Simulation summary

Formula  System  Theory  Remark  Result
N_Ti defect at a depth of 4.6 Å in Si/Ti-terminated C54-TiSi2(131)  lattice parameters a < b < c, N moves off the lattice site on relaxation  rev-vdW-DF2  -  height of N above the clean surface's top atoms -4.25 Å; displacement of N from the lattice site 1.37 Å; distance from N to the nearest Si 1.74 Å; Bader charge of N -1.97 e; largest displacement of a host atom 0.22 Å
phosphosilicate glass with one P to eight Si (modelled as Si32P4O74)  one CO2 molecule, at one cell's lowest site, centred 2.7 Å from the nearest atom of the undisturbed glass, closest contact C to O 2.86 Å, at rest  r2SCAN+rVV10  the glass is a bond-switching model; bonds of the glass change  Bader charge of the molecule -0.02 e; longest bond length in the molecule 1.169 Å; largest displacement of an atom of the glass 1.91 Å; strain energy of the glass 0.03 eV